Simulation summary

formula  symmetry  case  method  remark  result
TiSr₂N₂Br₂  I4/mmm  +1.6% uniaxial strain along [001], other dimensions held  DFT (PBE)  -  calculated lowest direct band-gap energy E_dir 0.448 eV
SiGe₇  P4̄3m  +1.6% biaxial strain in the (111) plane, other dimensions held  DFT (PBEsol)  without LO-TO splitting  highest-frequency Γ mode without LO–TO splitting 367 cm⁻¹
osbornite (TiN)  -  -0.5% uniaxial strain along [001]  DFT (PBE)  -  mean density of states in a window of roughly ±0.2 eV centred on EF 0.395 states/eV per atom; average Fermi velocity 7.417 10⁵ m/s
Sc5AlN6  P31m  -  PET-OMAD-S (machine-learned potential)  -  bulk modulus K 164 GPa
cubic CuRbF₃  -  on the lattice of RbMnF3  DFT (PBE)  -  mean density of states in a window of roughly ±0.4 eV centred on EF 0.372 states/eV per atom
Ge₃Si₃N₈  Cc  at 10 GPa  r²SCAN+D3(BJ)  -  me* 0.42 mₑ
CrPI  P6̄m2  on the lattice of MoPI  rev-vdW-DF2  -  mean density of states in a window of roughly ±0.2 eV centred on EF 0.795 states/eV per atom; degree of spin polarisation around EF 16.07 %; largest single-site spin moment (m_max) 3.189 μ_B
BiSr₂ScO₆  Imm2  -  DFT (PBE)  -  ΔHf -2.4 eV/atom
FePd2Ni3  P4mm  -  EAM (force field)  -  bulk modulus K 152 GPa
Al2Cu  P-3m1  +4.5% biaxial strain in the (11-20) plane  DFT (PBEsol)  without LO-TO splitting  highest-frequency Γ mode without LO–TO splitting 294 cm⁻¹
Sc2InHf2N5  R-3m  -2% uniaxial strain along [11-20]  MACE-MPA-0 (machine-learned potential)  -  atomic volume 13 Å³/atom
In₂PAs  F4̄3m  -2.4% biaxial strain in the (001) plane  HSE06@PBE  -  calculated band gap 0.8 eV